First-principles data

Task: estimate the HSE06 result for the Mo_In–Oᵢ center in c-In₂O₃ (charge 0, spin 1/2, on the In site with 6 O at a mean 2.19 Å, about C1 symmetry, nucleus: Mo with 7 O at 1.80 to 2.38 Å, part of the defect and with the most spin) (remark: transition-metal guests' couplings missed their lab check; the orbital term is left out, and may be large).
Answer: smallest-magnitude principal component of the molybdenum-95 hyperfine interaction 54.7 MHz, ⁹⁵Mo hyperfine A-tensor eigenvalue with the middle absolute value 62.7 MHz, ⁹⁵Mo hyperfine A-tensor eigenvalue with the largest absolute value 164 MHz and core-polarization contribution to the isotropic ⁹⁵Mo hyperfine constant 19.4 MHz